1. AgSnF5 (space group C2/c), electrons: HSE06+SOC S at carrier concentration 1e+18 cm⁻³ and T = 900 K -555 μV K⁻¹, S at carrier concentration 1e+19 cm⁻³ and T = 900 K -358 μV K⁻¹, S at carrier concentration 1e+20 cm⁻³ and T = 900 K -172 μV K⁻¹
2. RbOH·H2O (space group Cmc21), holes: HSE06+SOC (remark: The holes are so heavy that they may hop rather than move in bands, which the calculation assumes) S at carrier concentration 1e+18 cm⁻³ and T = 900 K 932 μV K⁻¹, S at carrier concentration 1e+19 cm⁻³ and T = 900 K 733 μV K⁻¹, S at carrier concentration 1e+20 cm⁻³ and T = 900 K 535 μV K⁻¹, S at carrier concentration 1e+21 cm⁻³ and T = 900 K 336 μV K⁻¹
3. Dion–Jacobson layered perovskite Ca2O10RbTa3, mobile holes (h⁺): HSE06+SOC S at carrier concentration 1e+18 cm⁻³ and T = 900 K 809 μV K⁻¹, S at carrier concentration 1e+19 cm⁻³ and T = 900 K 611 μV K⁻¹, S at carrier concentration 1e+20 cm⁻³ and T = 900 K 412 μV K⁻¹, S at carrier concentration 1e+21 cm⁻³ and T = 900 K 209 μV K⁻¹
4. Ca5SnTe6 (space group C2/m), holes: r2SCAN+SOC S at carrier concentration 1e+18 cm⁻³ and T = 900 K 754 μV K⁻¹, S at carrier concentration 1e+19 cm⁻³ and T = 900 K 556 μV K⁻¹, S at carrier concentration 1e+20 cm⁻³ and T = 900 K 357 μV K⁻¹, S at carrier concentration 1e+21 cm⁻³ and T = 900 K 158 μV K⁻¹
5. Ca7H12Cl2 (space group P-6), holes: r2SCAN+SOC (remark: The holes are so heavy that they may hop rather than move in bands, which the calculation assumes) S at carrier concentration 1e+18 cm⁻³ and T = 900 K 834 μV K⁻¹, S at carrier concentration 1e+19 cm⁻³ and T = 900 K 636 μV K⁻¹, S at carrier concentration 1e+20 cm⁻³ and T = 900 K 437 μV K⁻¹, S at carrier concentration 1e+21 cm⁻³ and T = 900 K 237 μV K⁻¹
6. N3ScY2 (space group P-3m1, No. 164), mobile holes (h⁺): HSE06+SOC S at carrier concentration 1e+18 cm⁻³ and T = 900 K 574 μV K⁻¹, S at carrier concentration 1e+19 cm⁻³ and T = 900 K 461 μV K⁻¹, S at carrier concentration 1e+20 cm⁻³ and T = 900 K 271 μV K⁻¹, S at carrier concentration 1e+21 cm⁻³ and T = 900 K 113 μV K⁻¹
7. BaO7SrTa2 (space group Immm, No. 71), mobile holes (h⁺): r2SCAN+SOC S at carrier concentration 1e+18 cm⁻³ and T = 900 K 769 μV K⁻¹, S at carrier concentration 1e+19 cm⁻³ and T = 900 K 571 μV K⁻¹, S at carrier concentration 1e+20 cm⁻³ and T = 900 K 373 μV K⁻¹, S at carrier concentration 1e+21 cm⁻³ and T = 900 K 182 μV K⁻¹
8. CoSi3Tb (space group I4mm, No. 107), mobile holes (h⁺): r2SCAN+SOC (remark: The undoped crystal's own electrons and holes change the coefficient by 10 μV/K or more up to 10²¹ per cm³ at 300 K, up to 10²¹ at 600 K and up to 10²¹ at 900 K, and the second set's often at heavier doping and lower temperature too. Those values, of which some even have their sign reversed, hang on the overlap, and on giving electrons and holes the same relaxation time) S at carrier concentration 1e+18 cm⁻³ and T = 900 K -1 μV K⁻¹, S at carrier concentration 1e+19 cm⁻³ and T = 900 K -1 μV K⁻¹, S at carrier concentration 1e+20 cm⁻³ and T = 900 K -1 μV K⁻¹, S at carrier concentration 1e+21 cm⁻³ and T = 900 K 1 μV K⁻¹
9. Ba2N8Si5 (space group Pmn2_1, No. 31), mobile holes (h⁺): HSE06+SOC S at carrier concentration 1e+18 cm⁻³ and T = 900 K 768 μV K⁻¹, S at carrier concentration 1e+19 cm⁻³ and T = 900 K 570 μV K⁻¹, S at carrier concentration 1e+20 cm⁻³ and T = 900 K 371 μV K⁻¹, S at carrier concentration 1e+21 cm⁻³ and T = 900 K 172 μV K⁻¹
10. ordered Ga1.5Al0.5O3 (space group P-1, No. 2), mobile holes (h⁺): r2SCAN+SOC S at carrier concentration 1e+18 cm⁻³ and T = 900 K 838 μV K⁻¹, S at carrier concentration 1e+19 cm⁻³ and T = 900 K 639 μV K⁻¹, S at carrier concentration 1e+20 cm⁻³ and T = 900 K 441 μV K⁻¹, S at carrier concentration 1e+21 cm⁻³ and T = 900 K 242 μV K⁻¹
11. O2ScSeY (space group P2_1/m, No. 11), electrons as charge carriers: r2SCAN+SOC S at carrier concentration 1e+18 cm⁻³ and T = 900 K -674 μV K⁻¹, S at carrier concentration 1e+19 cm⁻³ and T = 900 K -476 μV K⁻¹, S at carrier concentration 1e+20 cm⁻³ and T = 900 K -282 μV K⁻¹, S at carrier concentration 1e+21 cm⁻³ and T = 900 K -115 μV K⁻¹
12. AlCdSSb (space group R3m, No. 160), mobile holes (h⁺): HSE06+SOC S at carrier concentration 1e+18 cm⁻³ and T = 900 K 517 μV K⁻¹, S at carrier concentration 1e+19 cm⁻³ and T = 900 K 353 μV K⁻¹, S at carrier concentration 1e+20 cm⁻³ and T = 900 K 175 μV K⁻¹, S at carrier concentration 1e+21 cm⁻³ and T = 900 K 75 μV K⁻¹